crystal & symmetry & case & method & defect formation enthalpy ΔH$_{f}$ [eV] \\
\hline
ordered Mg$_{0.5}$Zn$_{0.5}$O & P6$_{3}$mc, No. 186 & neutral O vacancy (VO) (next to 3 Mg and 1 Zn), vs. pure elements, 32 atoms/cell & PBEsol & 5.36 \\
Gd2Ir2O7 & Fd-3m & neutral O interstitial, 44-atom cell, from the pure elements & PBEsol & 1.62 \\